First-principles data

LDA on r2SCAN+rVV10 geometries run on (001)-oriented polar orthorhombic Hf0.5Zr0.5O2 (space group Pca2_1) between short-circuited titanium-terminated TiN(111) electrodes, 8 cation planes thick, ordered alloy, rock-salt TiN strained to fit the film, abrupt single-domain model, polarization counted from cubic fluorite, with La in place of all the outermost cations and 1/2 O removed for each outermost cation at its top interface, polarized toward the top interface (remark: not checked against measurements; sensitive to spin; the reference film became distorted at an interface) finished: shift of the top interface's electron barrier from the stoichiometric interface's = 0.50 eV